Simulation summary

When a neutral V_Al center (next to 6 Al, 3 Hf and 3 Nb) in Al2 C4 Hf5 Nb1 (P3m1, no. 156) (36 atoms/cell) is calculated with DFT-PBEsol, the mean radial shift ⟨Δr⟩ of the defect's first neighbours (negative if inward) is -0.006 angstrom and the maximum atomic displacement in the host lattice is 0.070 angstrom. When a neutral V_Ta center in K3 O9 Ta2 Zr1 (P-3m1, no. 164) (30 atoms/cell) is calculated with DFT-r2SCAN, the mean radial shift ⟨Δr⟩ of the defect's first neighbours (negative if inward) is 0.239 angstrom and the maximum atomic displacement in the host lattice is 0.810 angstrom. When a neutral V_Ge center (site 7 of 8) in Ge2 Pd1 Pt1 Ti2 (Pm, no. 6) (48 atoms/cell) is calculated with DFT-r2SCAN, the mean radial shift ⟨Δr⟩ of the defect's first neighbours (negative if inward) is 0.023 angstrom and the maximum atomic displacement in the host lattice is 0.047 angstrom. When a neutral V_Mn center in MnTiF6 (manganese(II) hexafluorotitanate) (Fm-3m, no. 225) (32 atoms/cell) is calculated with DFT-r2SCAN, the mean radial shift ⟨Δr⟩ of the defect's first neighbours (negative if inward) is 0.106 angstrom and the maximum atomic displacement in the host lattice is 0.120 angstrom. When a neutral Co vacancy in Sc5Co2As (Fmmm) (32-atom cell) is calculated with DFT-r2SCAN, the mean radial shift ⟨Δr⟩ of the defect's first neighbours (negative if inward) is -0.089 angstrom and the maximum atomic displacement in the host lattice is 1.126 angstrom. When a neutral I vacancy (site 1 of 2) in BaSrTl2I6 (R3) (30-atom cell) is calculated with DFT-HSE06, the mean radial shift ⟨Δr⟩ of the defect's first neighbours (negative if inward) is -0.315 angstrom and the maximum atomic displacement in the host lattice is 0.882 angstrom. We ran DFT-r2SCAN on a neutral Ba vacancy in BaPt2As2 (I4/mmm) (25-atom cell) and found that its mean radial shift ⟨Δr⟩ of the defect's first neighbours (negative if inward) is -0.072 angstrom and its maximum atomic displacement in the host lattice is 0.377 angstrom. When a neutral V_In center (site 2 of 3) in As4 In6 N1 P1 (C2, no. 5) (36 atoms/cell) is calculated with DFT-r2SCAN, the mean radial shift ⟨Δr⟩ of the defect's first neighbours (negative if inward) is -0.266 angstrom and the maximum atomic displacement in the host lattice is 0.403 angstrom.